Calculated properties

1. tetragonal Al3La4O10 in I4/mmm, no. 139: GGA-PBEsol magnetic moment 0.00 μ_B/atom